Relaxed structures from a DFT study of Mo(CO)6 adsorbed on Si-terminated tetragonal MoSi2(112) precovered with 4.8 H per nm²

They can include metastable forms and reference structures, such as a clean host or a free molecule. Learned potentials proposed many of the starting structures, and made any amorphous part.

A slab (C6H8Mo33O6Si80), relaxed in rev-vdW-DF2 with the first 64 atoms held:
133
Lattice="12.8556 0 0 -0.0108 12.8556 0 0 0 27.5" pbc="T T F"
Si 0.033 0.033 6
Si 6.461 0.033 6
Si 3.244 3.247 6
Si 9.672 3.247 6
Si 0.028 6.461 6
Si 6.456 6.461 6
Si 3.239 9.675 6
Si 9.667 9.675 6
Si 4.03 0.817 6.673
Si 10.458 0.817 6.673
Si 0.814 4.031 6.673
Si 7.242 4.031 6.673
Si 4.025 7.245 6.673
Si 10.453 7.245 6.673
Si 0.808 10.459 6.673
Si 7.236 10.459 6.673
Mo 1.63 1.631 7.321
Mo 8.058 1.631 7.321
Mo 4.841 4.845 7.321
Mo 11.269 4.845 7.321
Mo 1.624 8.059 7.321
Mo 8.052 8.059 7.321
Mo 4.836 11.273 7.321
Mo 11.263 11.273 7.321
Si 5.657 2.445 7.968
Si 12.085 2.445 7.968
Si 2.44 5.659 7.968
Si 8.868 5.659 7.968
Si 5.652 8.873 7.968
Si 12.079 8.873 7.968
Si 2.435 12.087 7.968
Si 8.863 12.087 7.968
Si 0.015 0.015 8.641
Si 6.443 0.015 8.641
Si 3.226 3.229 8.641
Si 9.654 3.229 8.641
Si 0.01 6.443 8.641
Si 6.438 6.443 8.641
Si 3.221 9.657 8.641
Si 9.649 9.657 8.641
Mo 4.042 0.829 9.289
Mo 10.47 0.829 9.289
Mo 0.826 4.043 9.289
Mo 7.253 4.043 9.289
Mo 4.037 7.257 9.289
Mo 10.465 7.257 9.289
Mo 0.82 10.471 9.289
Mo 7.248 10.471 9.289
Si 1.642 1.643 9.937
Si 8.069 1.643 9.937
Si 4.853 4.857 9.937
Si 11.281 4.857 9.937
Si 1.636 8.071 9.937
Si 8.064 8.071 9.937
Si 4.847 11.285 9.937
Si 11.275 11.285 9.937
Si 5.639 2.427 10.609
Si 12.066 2.427 10.609
Si 2.422 5.641 10.609
Si 8.85 5.641 10.609
Si 5.633 8.855 10.609
Si 12.061 8.855 10.609
Si 2.417 12.069 10.609
Si 8.845 12.069 10.609
Mo 0.011 0.014 11.254
Mo 6.44 0.009 11.255
Mo 3.221 3.235 11.253
Mo 9.646 3.246 11.264
Mo 0.011 6.44 11.261
Mo 6.454 6.439 11.26
Mo 9.643 9.648 11.259
Mo 3.221 9.655 11.253
Si 4.017 7.243 11.844
Si 4.027 0.809 11.869
Si 10.456 0.807 11.873
Si 0.812 4.027 11.867
Si 7.247 4.022 11.873
Si 10.447 7.245 11.88
Si 0.803 10.461 11.871
Si 7.231 10.457 11.869
Si 4.845 4.831 12.732
Si 11.276 4.837 12.747
Si 1.607 8.071 12.741
Si 8.043 8.068 12.746
Si 1.628 1.63 12.758
Si 8.053 1.63 12.769
Si 4.835 11.277 12.766
Si 11.258 11.275 12.759
Mo 5.625 2.416 13.124
Mo 12.059 2.422 13.129
Mo 12.055 8.854 13.119
Mo 2.406 12.068 13.124
Mo 8.835 12.062 13.126
Mo 2.411 5.624 13.164
Mo 8.845 5.631 13.225
Mo 5.618 8.838 13.155
Si 0.025 0.055 13.85
Si 3.241 3.238 13.844
Si 0.021 6.461 13.849
Si 6.446 6.451 13.842
Si 3.201 9.72 13.847
Si 6.456 0.046 13.853
Si 9.665 3.24 13.851
Si 9.663 9.682 13.85
Si 3.96 7.236 14.292
Si 3.958 0.811 14.477
Si 10.34 0.852 14.485
Si 0.759 3.995 14.484
Si 7.059 4.066 14.49
Si 10.444 7.24 14.501
Si 7.212 10.438 14.47
Si 0.716 10.482 14.476
H 9.118 5.968 14.929
H 3.997 0.838 15.986
H 10.403 0.867 15.993
H 0.804 4.043 15.996
H 7.129 4.122 15.998
H 10.523 7.309 16
H 7.209 10.432 15.979
H 0.76 10.497 15.985
O 4.094 3.823 16.903
O 1.532 7.748 16.917
O 6.44 7.75 17.165
C 4.02 4.795 17.513
C 2.423 7.301 17.492
C 5.498 7.319 17.666
Mo 3.905 6.487 18.678
C 2.412 5.594 19.775
C 3.797 8.165 19.866
C 5.27 5.658 19.972
O 1.59 5.084 20.396
O 3.734 9.101 20.53
O 6.02 5.191 20.708

A slab (C6H8Mo33O6Si80), relaxed in rev-vdW-DF2 with the first 64 atoms held:
133
Lattice="12.8556 0 0 -0.0108 12.8556 0 0 0 27.5" pbc="T T F"
Si 0.033 0.033 6
Si 6.461 0.033 6
Si 3.244 3.247 6
Si 9.672 3.247 6
Si 0.028 6.461 6
Si 6.456 6.461 6
Si 3.239 9.675 6
Si 9.667 9.675 6
Si 4.03 0.817 6.673
Si 10.458 0.817 6.673
Si 0.814 4.031 6.673
Si 7.242 4.031 6.673
Si 4.025 7.245 6.673
Si 10.453 7.245 6.673
Si 0.808 10.459 6.673
Si 7.236 10.459 6.673
Mo 1.63 1.631 7.321
Mo 8.058 1.631 7.321
Mo 4.841 4.845 7.321
Mo 11.269 4.845 7.321
Mo 1.624 8.059 7.321
Mo 8.052 8.059 7.321
Mo 4.836 11.273 7.321
Mo 11.263 11.273 7.321
Si 5.657 2.445 7.968
Si 12.085 2.445 7.968
Si 2.44 5.659 7.968
Si 8.868 5.659 7.968
Si 5.652 8.873 7.968
Si 12.079 8.873 7.968
Si 2.435 12.087 7.968
Si 8.863 12.087 7.968
Si 0.015 0.015 8.641
Si 6.443 0.015 8.641
Si 3.226 3.229 8.641
Si 9.654 3.229 8.641
Si 0.01 6.443 8.641
Si 6.438 6.443 8.641
Si 3.221 9.657 8.641
Si 9.649 9.657 8.641
Mo 4.042 0.829 9.289
Mo 10.47 0.829 9.289
Mo 0.826 4.043 9.289
Mo 7.253 4.043 9.289
Mo 4.037 7.257 9.289
Mo 10.465 7.257 9.289
Mo 0.82 10.471 9.289
Mo 7.248 10.471 9.289
Si 1.642 1.643 9.937
Si 8.069 1.643 9.937
Si 4.853 4.857 9.937
Si 11.281 4.857 9.937
Si 1.636 8.071 9.937
Si 8.064 8.071 9.937
Si 4.847 11.285 9.937
Si 11.275 11.285 9.937
Si 5.639 2.427 10.609
Si 12.066 2.427 10.609
Si 2.422 5.641 10.609
Si 8.85 5.641 10.609
Si 5.633 8.855 10.609
Si 12.061 8.855 10.609
Si 2.417 12.069 10.609
Si 8.845 12.069 10.609
Mo 0.013 0.008 11.257
Mo 6.441 0.008 11.254
Mo 3.222 3.235 11.254
Mo 9.653 3.226 11.255
Mo 6.435 6.444 11.255
Mo 0.01 6.457 11.267
Mo 9.662 9.65 11.264
Mo 3.215 9.654 11.256
Si 4.02 7.243 11.845
Si 4.031 0.809 11.869
Si 10.456 0.816 11.872
Si 0.816 4.022 11.869
Si 7.241 4.023 11.871
Si 10.445 7.249 11.873
Si 0.803 10.462 11.882
Si 7.225 10.456 11.87
Si 4.852 4.825 12.738
Si 11.267 4.839 12.745
Si 1.62 8.056 12.724
Si 11.254 11.28 12.748
Si 1.629 1.63 12.757
Si 8.058 1.628 12.761
Si 8.055 8.057 12.773
Si 4.837 11.276 12.769
Mo 5.633 2.414 13.124
Mo 12.06 2.423 13.129
Mo 8.847 5.626 13.125
Mo 2.413 12.072 13.116
Mo 8.839 12.061 13.127
Mo 2.408 5.626 13.164
Mo 5.618 8.837 13.156
Mo 12.048 8.845 13.224
Si 0.04 0.036 13.849
Si 3.247 3.233 13.84
Si 0.025 6.428 13.85
Si 3.224 9.693 13.845
Si 9.657 9.669 13.85
Si 6.472 0.034 13.85
Si 9.684 3.247 13.855
Si 6.503 6.425 13.852
Si 4.026 7.177 14.29
Si 3.992 0.787 14.476
Si 10.456 0.762 14.472
Si 0.751 3.99 14.497
Si 7.238 3.956 14.477
Si 10.477 7.084 14.49
Si 0.842 10.404 14.499
Si 7.261 10.375 14.478
H 12.362 9.153 14.926
H 4.031 0.807 15.985
H 10.465 0.779 15.982
H 7.252 4.007 15.987
H 0.826 4.053 16.008
H 10.509 7.171 15.996
H 7.256 10.409 15.985
H 0.905 10.497 15.998
O 1.227 7.604 16.808
O 4.168 3.897 16.878
C 2.09 7.187 17.446
O 5.963 8.067 17.394
C 3.925 4.828 17.509
C 5.07 7.497 17.843
Mo 3.529 6.445 18.719
C 2.038 5.362 19.635
C 3.167 8.041 19.968
O 1.207 4.753 20.144
C 4.869 5.703 20.092
O 2.97 8.932 20.666
O 5.604 5.287 20.872

A slab (C6H8Mo33O6Si80), relaxed in rev-vdW-DF2 with the first 64 atoms held:
133
Lattice="12.8556 0 0 -0.0108 12.8556 0 0 0 27.5" pbc="T T F"
Si 0.033 0.033 6
Si 6.461 0.033 6
Si 3.244 3.247 6
Si 9.672 3.247 6
Si 0.028 6.461 6
Si 6.456 6.461 6
Si 3.239 9.675 6
Si 9.667 9.675 6
Si 4.03 0.817 6.673
Si 10.458 0.817 6.673
Si 0.814 4.031 6.673
Si 7.242 4.031 6.673
Si 4.025 7.245 6.673
Si 10.453 7.245 6.673
Si 0.808 10.459 6.673
Si 7.236 10.459 6.673
Mo 1.63 1.631 7.321
Mo 8.058 1.631 7.321
Mo 4.841 4.845 7.321
Mo 11.269 4.845 7.321
Mo 1.624 8.059 7.321
Mo 8.052 8.059 7.321
Mo 4.836 11.273 7.321
Mo 11.263 11.273 7.321
Si 5.657 2.445 7.968
Si 12.085 2.445 7.968
Si 2.44 5.659 7.968
Si 8.868 5.659 7.968
Si 5.652 8.873 7.968
Si 12.079 8.873 7.968
Si 2.435 12.087 7.968
Si 8.863 12.087 7.968
Si 0.015 0.015 8.641
Si 6.443 0.015 8.641
Si 3.226 3.229 8.641
Si 9.654 3.229 8.641
Si 0.01 6.443 8.641
Si 6.438 6.443 8.641
Si 3.221 9.657 8.641
Si 9.649 9.657 8.641
Mo 4.042 0.829 9.289
Mo 10.47 0.829 9.289
Mo 0.826 4.043 9.289
Mo 7.253 4.043 9.289
Mo 4.037 7.257 9.289
Mo 10.465 7.257 9.289
Mo 0.82 10.471 9.289
Mo 7.248 10.471 9.289
Si 1.642 1.643 9.937
Si 8.069 1.643 9.937
Si 4.853 4.857 9.937
Si 11.281 4.857 9.937
Si 1.636 8.071 9.937
Si 8.064 8.071 9.937
Si 4.847 11.285 9.937
Si 11.275 11.285 9.937
Si 5.639 2.427 10.609
Si 12.066 2.427 10.609
Si 2.422 5.641 10.609
Si 8.85 5.641 10.609
Si 5.633 8.855 10.609
Si 12.061 8.855 10.609
Si 2.417 12.069 10.609
Si 8.845 12.069 10.609
Mo 0.013 0.008 11.257
Mo 6.441 0.008 11.254
Mo 3.222 3.235 11.254
Mo 9.653 3.226 11.255
Mo 6.436 6.444 11.254
Mo 0.01 6.457 11.268
Mo 9.662 9.649 11.264
Mo 3.215 9.654 11.256
Si 4.019 7.243 11.844
Si 4.031 0.809 11.869
Si 10.456 0.816 11.872
Si 0.816 4.022 11.869
Si 7.241 4.023 11.871
Si 10.446 7.248 11.872
Si 0.803 10.462 11.882
Si 7.225 10.456 11.869
Si 4.852 4.825 12.736
Si 11.267 4.84 12.746
Si 1.62 8.056 12.725
Si 11.254 11.28 12.748
Si 1.629 1.63 12.758
Si 8.058 1.628 12.76
Si 8.055 8.058 12.774
Si 4.837 11.276 12.768
Mo 5.633 2.414 13.124
Mo 12.06 2.423 13.129
Mo 8.848 5.626 13.125
Mo 2.413 12.072 13.115
Mo 8.839 12.061 13.127
Mo 2.409 5.626 13.163
Mo 5.618 8.837 13.156
Mo 12.048 8.845 13.225
Si 0.039 0.036 13.848
Si 6.472 0.035 13.85
Si 3.247 3.233 13.84
Si 3.223 9.692 13.845
Si 9.684 3.247 13.855
Si 0.025 6.429 13.851
Si 6.503 6.424 13.851
Si 9.656 9.67 13.85
Si 4.03 7.173 14.288
Si 3.991 0.788 14.475
Si 10.455 0.763 14.472
Si 0.75 3.992 14.498
Si 7.239 3.956 14.477
Si 10.471 7.09 14.49
Si 0.841 10.406 14.499
Si 7.258 10.379 14.477
H 12.362 9.152 14.928
H 4.031 0.806 15.985
H 10.465 0.78 15.982
H 7.253 4.007 15.987
H 0.826 4.052 16.008
H 10.504 7.175 15.996
H 7.252 10.415 15.985
H 0.903 10.501 15.997
O 1.363 7.643 16.84
O 4.171 3.859 16.89
O 6.186 7.945 17.289
C 3.993 4.811 17.511
C 2.241 7.223 17.454
C 5.269 7.432 17.758
Mo 3.705 6.47 18.695
C 2.215 5.465 19.696
C 3.441 8.112 19.907
C 5.061 5.711 20.042
O 1.389 4.896 20.258
O 3.297 9.03 20.584
O 5.805 5.286 20.809

A slab (C6H8Mo33O6Si80), relaxed in rev-vdW-DF2 with the first 64 atoms held:
133
Lattice="12.8556 0 0 -0.0108 12.8556 0 0 0 27.5" pbc="T T F"
Si 0.033 0.033 6
Si 6.461 0.033 6
Si 3.244 3.247 6
Si 9.672 3.247 6
Si 0.028 6.461 6
Si 6.456 6.461 6
Si 3.239 9.675 6
Si 9.667 9.675 6
Si 4.03 0.817 6.673
Si 10.458 0.817 6.673
Si 0.814 4.031 6.673
Si 7.242 4.031 6.673
Si 4.025 7.245 6.673
Si 10.453 7.245 6.673
Si 0.808 10.459 6.673
Si 7.236 10.459 6.673
Mo 1.63 1.631 7.321
Mo 8.058 1.631 7.321
Mo 4.841 4.845 7.321
Mo 11.269 4.845 7.321
Mo 1.624 8.059 7.321
Mo 8.052 8.059 7.321
Mo 4.836 11.273 7.321
Mo 11.263 11.273 7.321
Si 5.657 2.445 7.968
Si 12.085 2.445 7.968
Si 2.44 5.659 7.968
Si 8.868 5.659 7.968
Si 5.652 8.873 7.968
Si 12.079 8.873 7.968
Si 2.435 12.087 7.968
Si 8.863 12.087 7.968
Si 0.015 0.015 8.641
Si 6.443 0.015 8.641
Si 3.226 3.229 8.641
Si 9.654 3.229 8.641
Si 0.01 6.443 8.641
Si 6.438 6.443 8.641
Si 3.221 9.657 8.641
Si 9.649 9.657 8.641
Mo 4.042 0.829 9.289
Mo 10.47 0.829 9.289
Mo 0.826 4.043 9.289
Mo 7.253 4.043 9.289
Mo 4.037 7.257 9.289
Mo 10.465 7.257 9.289
Mo 0.82 10.471 9.289
Mo 7.248 10.471 9.289
Si 1.642 1.643 9.937
Si 8.069 1.643 9.937
Si 4.853 4.857 9.937
Si 11.281 4.857 9.937
Si 1.636 8.071 9.937
Si 8.064 8.071 9.937
Si 4.847 11.285 9.937
Si 11.275 11.285 9.937
Si 5.639 2.427 10.609
Si 12.066 2.427 10.609
Si 2.422 5.641 10.609
Si 8.85 5.641 10.609
Si 5.633 8.855 10.609
Si 12.061 8.855 10.609
Si 2.417 12.069 10.609
Si 8.845 12.069 10.609
Mo 0.013 0.008 11.257
Mo 6.441 0.008 11.254
Mo 3.222 3.235 11.254
Mo 9.653 3.226 11.255
Mo 6.436 6.444 11.254
Mo 0.01 6.457 11.268
Mo 9.662 9.649 11.264
Mo 3.215 9.655 11.256
Si 4.019 7.244 11.844
Si 4.031 0.809 11.869
Si 10.456 0.816 11.872
Si 0.816 4.022 11.869
Si 7.241 4.023 11.871
Si 10.445 7.248 11.873
Si 0.803 10.462 11.882
Si 7.225 10.456 11.869
Si 4.852 4.825 12.736
Si 11.267 4.839 12.747
Si 1.621 8.056 12.726
Si 11.254 11.28 12.749
Si 1.629 1.63 12.758
Si 8.058 1.628 12.761
Si 8.055 8.058 12.774
Si 4.837 11.276 12.769
Mo 5.633 2.415 13.125
Mo 12.06 2.423 13.129
Mo 8.847 5.626 13.125
Mo 2.413 12.072 13.115
Mo 8.839 12.061 13.127
Mo 2.409 5.626 13.163
Mo 5.618 8.837 13.156
Mo 12.048 8.845 13.226
Si 0.039 0.037 13.848
Si 3.247 3.233 13.84
Si 6.503 6.424 13.849
Si 3.223 9.692 13.844
Si 6.472 0.035 13.85
Si 9.683 3.247 13.855
Si 0.025 6.429 13.852
Si 9.656 9.67 13.851
Si 4.032 7.172 14.288
Si 3.991 0.787 14.475
Si 10.454 0.764 14.472
Si 0.751 3.99 14.497
Si 7.236 3.959 14.477
Si 10.471 7.089 14.49
Si 0.839 10.408 14.499
Si 7.259 10.377 14.477
H 12.366 9.147 14.929
H 4.03 0.806 15.984
H 10.464 0.78 15.983
H 7.249 4.012 15.988
H 0.826 4.051 16.008
H 10.503 7.173 15.997
H 7.252 10.412 15.985
H 0.9 10.505 15.997
O 4.137 3.833 16.906
O 1.441 7.683 16.856
O 6.302 7.844 17.24
C 4 4.796 17.52
C 2.321 7.254 17.461
C 5.371 7.372 17.722
Mo 3.784 6.476 18.689
C 2.279 5.534 19.728
C 3.595 8.143 19.882
C 5.132 5.685 20.026
O 1.446 5 20.313
O 3.492 9.074 20.548
O 5.87 5.24 20.787

A slab (C6H8Mo33O6Si80), relaxed in rev-vdW-DF2 with the first 64 atoms held:
133
Lattice="12.8556 0 0 -0.0108 12.8556 0 0 0 27.5" pbc="T T F"
Si 0.033 0.033 6
Si 6.461 0.033 6
Si 3.244 3.247 6
Si 9.672 3.247 6
Si 0.028 6.461 6
Si 6.456 6.461 6
Si 3.239 9.675 6
Si 9.667 9.675 6
Si 4.03 0.817 6.673
Si 10.458 0.817 6.673
Si 0.814 4.031 6.673
Si 7.242 4.031 6.673
Si 4.025 7.245 6.673
Si 10.453 7.245 6.673
Si 0.808 10.459 6.673
Si 7.236 10.459 6.673
Mo 1.63 1.631 7.321
Mo 8.058 1.631 7.321
Mo 4.841 4.845 7.321
Mo 11.269 4.845 7.321
Mo 1.624 8.059 7.321
Mo 8.052 8.059 7.321
Mo 4.836 11.273 7.321
Mo 11.263 11.273 7.321
Si 5.657 2.445 7.968
Si 12.085 2.445 7.968
Si 2.44 5.659 7.968
Si 8.868 5.659 7.968
Si 5.652 8.873 7.968
Si 12.079 8.873 7.968
Si 2.435 12.087 7.968
Si 8.863 12.087 7.968
Si 0.015 0.015 8.641
Si 6.443 0.015 8.641
Si 3.226 3.229 8.641
Si 9.654 3.229 8.641
Si 0.01 6.443 8.641
Si 6.438 6.443 8.641
Si 3.221 9.657 8.641
Si 9.649 9.657 8.641
Mo 4.042 0.829 9.289
Mo 10.47 0.829 9.289
Mo 0.826 4.043 9.289
Mo 7.253 4.043 9.289
Mo 4.037 7.257 9.289
Mo 10.465 7.257 9.289
Mo 0.82 10.471 9.289
Mo 7.248 10.471 9.289
Si 1.642 1.643 9.937
Si 8.069 1.643 9.937
Si 4.853 4.857 9.937
Si 11.281 4.857 9.937
Si 1.636 8.071 9.937
Si 8.064 8.071 9.937
Si 4.847 11.285 9.937
Si 11.275 11.285 9.937
Si 5.639 2.427 10.609
Si 12.066 2.427 10.609
Si 2.422 5.641 10.609
Si 8.85 5.641 10.609
Si 5.633 8.855 10.609
Si 12.061 8.855 10.609
Si 2.417 12.069 10.609
Si 8.845 12.069 10.609
Mo 0.013 0.007 11.258
Mo 6.441 0.008 11.255
Mo 3.223 3.235 11.256
Mo 9.653 3.226 11.254
Mo 6.436 6.444 11.253
Mo 0.01 6.457 11.267
Mo 9.663 9.649 11.264
Mo 3.215 9.654 11.253
Si 4.023 7.24 11.845
Si 4.03 0.81 11.869
Si 10.455 0.815 11.872
Si 0.817 4.021 11.869
Si 7.241 4.023 11.871
Si 10.446 7.248 11.872
Si 0.802 10.464 11.881
Si 7.224 10.457 11.869
Si 4.854 4.828 12.741
Si 11.267 4.838 12.744
Si 1.618 8.054 12.716
Si 11.253 11.28 12.747
Si 1.631 1.633 12.766
Si 8.058 1.629 12.764
Si 8.055 8.056 12.771
Si 4.839 11.277 12.77
Mo 5.633 2.415 13.125
Mo 12.059 2.423 13.128
Mo 8.848 5.626 13.125
Mo 2.414 12.071 13.115
Mo 8.839 12.059 13.129
Mo 2.408 5.628 13.166
Mo 5.617 8.836 13.157
Mo 12.05 8.845 13.226
Si 0.04 0.035 13.849
Si 3.248 3.239 13.847
Si 0.022 6.431 13.849
Si 6.5 6.425 13.848
Si 3.223 9.694 13.832
Si 9.657 9.668 13.849
Si 6.471 0.034 13.853
Si 9.684 3.247 13.854
Si 4.008 7.199 14.292
Si 3.994 0.784 14.476
Si 10.458 0.76 14.472
Si 0.728 4.009 14.496
Si 7.239 3.957 14.476
Si 10.469 7.09 14.489
Si 0.857 10.393 14.498
Si 7.261 10.371 14.479
H 12.357 9.159 14.93
H 4.024 0.816 15.985
H 10.464 0.781 15.982
H 7.259 3.998 15.984
H 0.799 4.061 16.005
H 10.502 7.176 15.996
H 7.263 10.394 15.989
H 0.933 10.473 16
O 4.286 10.788 16.842
O 1.055 7.351 16.864
O 5.705 6.393 17.357
C 1.966 7.691 17.479
C 4 9.879 17.486
C 4.897 7.079 17.806
Mo 3.503 8.3 18.71
C 2.154 9.518 19.674
C 3.021 6.753 19.98
C 4.96 8.911 20.028
O 1.404 10.2 20.215
O 2.753 5.891 20.691
O 5.765 9.254 20.773

A slab (C6H8Mo33O6Si80), relaxed in rev-vdW-DF2 with the first 64 atoms held:
133
Lattice="12.8556 0 0 -0.0108 12.8556 0 0 0 27.5" pbc="T T F"
Si 0.033 0.033 6
Si 6.461 0.033 6
Si 3.244 3.247 6
Si 9.672 3.247 6
Si 0.028 6.461 6
Si 6.456 6.461 6
Si 3.239 9.675 6
Si 9.667 9.675 6
Si 4.03 0.817 6.673
Si 10.458 0.817 6.673
Si 0.814 4.031 6.673
Si 7.242 4.031 6.673
Si 4.025 7.245 6.673
Si 10.453 7.245 6.673
Si 0.808 10.459 6.673
Si 7.236 10.459 6.673
Mo 1.63 1.631 7.321
Mo 8.058 1.631 7.321
Mo 4.841 4.845 7.321
Mo 11.269 4.845 7.321
Mo 1.624 8.059 7.321
Mo 8.052 8.059 7.321
Mo 4.836 11.273 7.321
Mo 11.263 11.273 7.321
Si 5.657 2.445 7.968
Si 12.085 2.445 7.968
Si 2.44 5.659 7.968
Si 8.868 5.659 7.968
Si 5.652 8.873 7.968
Si 12.079 8.873 7.968
Si 2.435 12.087 7.968
Si 8.863 12.087 7.968
Si 0.015 0.015 8.641
Si 6.443 0.015 8.641
Si 3.226 3.229 8.641
Si 9.654 3.229 8.641
Si 0.01 6.443 8.641
Si 6.438 6.443 8.641
Si 3.221 9.657 8.641
Si 9.649 9.657 8.641
Mo 4.042 0.829 9.289
Mo 10.47 0.829 9.289
Mo 0.826 4.043 9.289
Mo 7.253 4.043 9.289
Mo 4.037 7.257 9.289
Mo 10.465 7.257 9.289
Mo 0.82 10.471 9.289
Mo 7.248 10.471 9.289
Si 1.642 1.643 9.937
Si 8.069 1.643 9.937
Si 4.853 4.857 9.937
Si 11.281 4.857 9.937
Si 1.636 8.071 9.937
Si 8.064 8.071 9.937
Si 4.847 11.285 9.937
Si 11.275 11.285 9.937
Si 5.639 2.427 10.609
Si 12.066 2.427 10.609
Si 2.422 5.641 10.609
Si 8.85 5.641 10.609
Si 5.633 8.855 10.609
Si 12.061 8.855 10.609
Si 2.417 12.069 10.609
Si 8.845 12.069 10.609
Mo 0.016 6.449 11.238
Mo 9.646 9.654 11.248
Mo 0.029 0.015 11.267
Mo 6.432 0.032 11.262
Mo 3.243 3.219 11.277
Mo 9.652 3.228 11.254
Mo 6.43 6.436 11.26
Mo 3.217 9.671 11.26
Si 4.047 0.798 11.898
Si 10.448 0.808 11.866
Si 7.234 4.032 11.884
Si 0.802 4.058 11.865
Si 4.028 7.237 11.884
Si 10.455 7.256 11.915
Si 7.234 10.442 11.873
Si 0.801 10.465 11.885
Si 1.622 8.073 12.538
Si 11.234 4.822 12.596
Si 1.627 1.629 12.727
Si 4.822 4.854 12.742
Si 8.069 1.628 12.777
Si 8.062 8.056 12.79
Si 4.845 11.262 12.78
Si 11.259 11.276 12.784
Mo 12.058 2.408 13.129
Mo 8.848 5.614 13.127
Mo 5.631 8.844 13.122
Mo 12.054 8.841 13.144
Mo 8.839 12.07 13.112
Mo 5.64 2.421 13.219
Mo 2.37 5.637 13.168
Mo 2.399 12.051 13.209
Si 9.697 3.246 13.846
Si 6.452 6.474 13.849
Si 3.236 9.651 13.837
Si 0 0.045 13.863
Si 6.469 0.013 13.855
Si 3.208 3.293 13.86
Si 9.676 9.697 13.85
Si 0.38 6.903 14.246
Si 0.587 4.071 14.392
Si 10.365 0.813 14.481
Si 3.759 1.013 14.511
Si 7.236 4.007 14.496
Si 10.668 6.848 14.505
Si 3.94 7.258 14.5
Si 0.688 10.457 14.503
Si 7.206 10.456 14.479
H 5.84 2.77 14.928
H 2.833 12.322 14.897
C 12.206 6.037 15.524
O 12.555 4.713 15.737
H 10.383 0.841 15.988
H 3.891 1.042 16.005
H 7.334 4.052 15.996
H 4.028 7.278 16.006
H 0.839 10.501 16
H 7.195 10.476 15.987
O 7.754 7.378 16.646
C 8.889 7.185 16.766
O 11.203 10.039 17.03
C 11.15 8.886 17.053
Mo 10.849 6.872 17.237
C 10.344 4.879 17.456
O 9.998 3.791 17.592
C 12.765 6.618 18.003
O 0.966 6.493 18.432
C 10.216 7.238 19.117
O 9.869 7.433 20.199
